orthorhombic AlAtS in #29 by r2SCAN+rVV10 -> principal component of the electric field gradient at the aluminum site -1.42 ×10²¹ V/m², EFG asymmetry parameter η at the Al site 0.12, unsigned quadrupole coupling constant (QCC) of Al 5.04 MHz, highest zero-field quadrupole resonance frequency of the Al nuclei 1.51 MHz, principal component of the electric field gradient at the sulfur site -8.54 ×10²¹ V/m², EFG asymmetry parameter η at the S site 0.11
monoclinic GeInSc2 in #11 by r²SCAN -> principal component of the electric field gradient at the indium site -13.8 ×10²¹ V/m², EFG asymmetry parameter η at the In site 0.74, unsigned quadrupole coupling constant (QCC) of In 257 MHz, highest zero-field quadrupole resonance frequency of the In nuclei 40.8 MHz, principal component of the electric field gradient at the germanium site 5.71 ×10²¹ V/m², EFG asymmetry parameter η at the Ge site 0.31
orthorhombic Au2CuMn in #59 by r²SCAN -> principal component of the electric field gradient at the manganese site 0.74 ×10²¹ V/m², EFG asymmetry parameter η at the Mn site 0.21, unsigned quadrupole coupling constant (QCC) of Mn 5.93 MHz, highest zero-field quadrupole resonance frequency of the Mn nuclei 1.76 MHz, principal component of the electric field gradient at the copper site 1.22 ×10²¹ V/m², EFG asymmetry parameter η at the Cu site 0.31
tetragonal Al5Mg2Y in #139 by r²SCAN -> principal component of the electric field gradient at the yttrium site 1.11 ×10²¹ V/m², EFG asymmetry parameter η at the Y site 0.00, principal component of the electric field gradient at the magnesium site -0.02 ×10²¹ V/m²
Zr5Cu4Al in P4/mmm by r²SCAN -> principal component of the electric field gradient at the aluminum site -2.34 ×10²¹ V/m², EFG asymmetry parameter η at the Al site 0.00, unsigned quadrupole coupling constant (QCC) of Al 8.28 MHz, highest zero-field quadrupole resonance frequency of the Al nuclei 2.49 MHz
KFeP in P4/nmm by r2SCAN+rVV10 -> principal component of the electric field gradient at the phosphorus site 1.29 ×10²¹ V/m², EFG asymmetry parameter η at the P site 0.77
monoclinic MgPd3Pt6 in #11 by r²SCAN -> principal component of the electric field gradient at the magnesium site -0.51 ×10²¹ V/m², EFG asymmetry parameter η at the Mg site 0.41, unsigned quadrupole coupling constant (QCC) of Mg 2.44 MHz, highest zero-field quadrupole resonance frequency of the Mg nuclei 0.710 MHz
K2Hg3Ta2S8 in C2 by r2SCAN+rVV10 -> principal component of the electric field gradient at the potassium site 0.98 ×10²¹ V/m², EFG asymmetry parameter η at the K site 0.67, unsigned quadrupole coupling constant (QCC) of K 1.42 MHz, highest zero-field quadrupole resonance frequency of the K nuclei 0.763 MHz, principal component of the electric field gradient at the tantalum site 4.09 ×10²¹ V/m², EFG asymmetry parameter η at the Ta site 0.72
tetragonal Co2FeGa in #123 by r²SCAN -> principal component of the electric field gradient at the gallium site -1.84 ×10²¹ V/m², EFG asymmetry parameter η at the Ga site 0.00, unsigned quadrupole coupling constant (QCC) of Ga 7.59 MHz, highest zero-field quadrupole resonance frequency of the Ga nuclei 3.80 MHz
CaCoNiB2 in I-4m2 by r²SCAN -> principal component of the electric field gradient at the calcium site -2.82 ×10²¹ V/m², EFG asymmetry parameter η at the Ca site 0.00, unsigned quadrupole coupling constant (QCC) of Ca 2.79 MHz, highest zero-field quadrupole resonance frequency of the Ca nuclei 0.597 MHz, principal component of the electric field gradient at the cobalt site -0.45 ×10²¹ V/m², EFG asymmetry parameter η at the Co site 0.00
trigonal AtFrO6Pt in #149 by r²SCAN -> principal component of the electric field gradient at the francium site -37.3 ×10²¹ V/m², EFG asymmetry parameter η at the Fr site 0.00, principal component of the electric field gradient at the astatine site 20.7 ×10²¹ V/m², EFG asymmetry parameter η at the At site 0.00, principal component of the electric field gradient at the oxygen site -14.8 ×10²¹ V/m², EFG asymmetry parameter η at the O site 0.60
tetragonal F8FeMn2 in #121 by r2SCAN+U -> principal component of the electric field gradient at the manganese site -2.55 ×10²¹ V/m², EFG asymmetry parameter η at the Mn site 0.82, unsigned quadrupole coupling constant (QCC) of Mn 20.4 MHz, highest zero-field quadrupole resonance frequency of the Mn nuclei 5.55 MHz, principal component of the electric field gradient at the iron site 9.27 ×10²¹ V/m², EFG asymmetry parameter η at the Fe site 0.00
cubic BaCa3F8 in #221 by r²SCAN -> principal component of the electric field gradient at the barium site 0.00 ×10²¹ V/m², principal component of the electric field gradient at the calcium site -1.70 ×10²¹ V/m², EFG asymmetry parameter η at the Ca site 0.00, unsigned quadrupole coupling constant (QCC) of Ca 1.68 MHz, highest zero-field quadrupole resonance frequency of the Ca nuclei 0.359 MHz, principal component of the electric field gradient at the fluorine site -2.30 ×10²¹ V/m²
trigonal AcS6UZr in #163 by r2SCAN+rVV10 -> principal component of the electric field gradient at the actinium site 1.21 ×10²¹ V/m², EFG asymmetry parameter η at the Ac site 0.02, principal component of the electric field gradient at the zirconium site -1.84 ×10²¹ V/m², EFG asymmetry parameter η at the Zr site 0.00, unsigned quadrupole coupling constant (QCC) of Zr 7.81 MHz, highest zero-field quadrupole resonance frequency of the Zr nuclei 2.34 MHz
BaMg30CoO32 in P4/mmm by r2SCAN+U -> principal component of the electric field gradient at the barium site 1.96 ×10²¹ V/m², EFG asymmetry parameter η at the Ba site 0.66, unsigned quadrupole coupling constant (QCC) of Ba 11.2 MHz, highest zero-field quadrupole resonance frequency of the Ba nuclei 5.98 MHz, principal component of the electric field gradient at the cobalt site 12.8 ×10²¹ V/m², EFG asymmetry parameter η at the Co site 0.24
monoclinic CuSb2U in #11 by r²SCAN -> principal component of the electric field gradient at the copper site -0.63 ×10²¹ V/m², EFG asymmetry parameter η at the Cu site 0.49, unsigned quadrupole coupling constant (QCC) of Cu 3.37 MHz, highest zero-field quadrupole resonance frequency of the Cu nuclei 1.75 MHz
orthorhombic Pd4Y2Zn3 in #64 by r²SCAN -> principal component of the electric field gradient at the yttrium site 2.68 ×10²¹ V/m², EFG asymmetry parameter η at the Y site 0.47
orthorhombic KLaS4U in #74 by r2SCAN+rVV10 -> principal component of the electric field gradient at the potassium site 0.44 ×10²¹ V/m², EFG asymmetry parameter η at the K site 0.81, unsigned quadrupole coupling constant (QCC) of K 0.642 MHz, highest zero-field quadrupole resonance frequency of the K nuclei 0.354 MHz, principal component of the electric field gradient at the lanthanum site -12.2 ×10²¹ V/m², EFG asymmetry parameter η at the La site 0.32
Janus SSeSn by r2SCAN+rVV10 -> principal component of the electric field gradient at the tin site 0.71 ×10²¹ V/m², EFG asymmetry parameter η at the Sn site 0.00, principal component of the electric field gradient at the selenium site -5.40 ×10²¹ V/m², EFG asymmetry parameter η at the Se site 0.00, principal component of the electric field gradient at the sulfur site -5.89 ×10²¹ V/m², EFG asymmetry parameter η at the S site 0.00
monoclinic SbSe3TlZn in #11 by r2SCAN+rVV10 -> principal component of the electric field gradient at the thallium site 5.52 ×10²¹ V/m², EFG asymmetry parameter η at the Tl site 0.59, principal component of the electric field gradient at the zinc site 0.71 ×10²¹ V/m², EFG asymmetry parameter η at the Zn site 0.05, unsigned quadrupole coupling constant (QCC) of Zn 2.09 MHz, highest zero-field quadrupole resonance frequency of the Zn nuclei 0.628 MHz
ZrRhIn in P-62m by r²SCAN -> principal component of the electric field gradient at the zirconium site -2.44 ×10²¹ V/m², EFG asymmetry parameter η at the Zr site 0.86, unsigned quadrupole coupling constant (QCC) of Zr 10.4 MHz, highest zero-field quadrupole resonance frequency of the Zr nuclei 2.81 MHz, principal component of the electric field gradient at the indium site 8.28 ×10²¹ V/m², EFG asymmetry parameter η at the In site 0.19
cubic CeO6Rb2Te in #225 by r²SCAN -> principal component of the electric field gradient at the rubidium site 0.00 ×10²¹ V/m², principal component of the electric field gradient at the cerium site 0.00 ×10²¹ V/m², principal component of the electric field gradient at the tellurium site 0.00 ×10²¹ V/m², principal component of the electric field gradient at the oxygen site 11.7 ×10²¹ V/m², EFG asymmetry parameter η at the O site 0.00, unsigned quadrupole coupling constant (QCC) of O 7.22 MHz
orthorhombic Ag2AlPd2Sr in #65 by r²SCAN -> principal component of the electric field gradient at the strontium site 3.19 ×10²¹ V/m², EFG asymmetry parameter η at the Sr site 0.42, unsigned quadrupole coupling constant (QCC) of Sr 23.5 MHz, highest zero-field quadrupole resonance frequency of the Sr nuclei 3.86 MHz, principal component of the electric field gradient at the palladium site 8.12 ×10²¹ V/m², EFG asymmetry parameter η at the Pd site 0.74
Na2C6O6S2Cl4·2H2O in P21/c by r2SCAN+rVV10 -> principal component of the electric field gradient at the sodium site 0.56 ×10²¹ V/m², EFG asymmetry parameter η at the Na site 0.38, unsigned quadrupole coupling constant (QCC) of Na 1.41 MHz, highest zero-field quadrupole resonance frequency of the Na nuclei 0.720 MHz, principal component of the electric field gradient at the sulfur site 1.83 ×10²¹ V/m², EFG asymmetry parameter η at the S site 0.58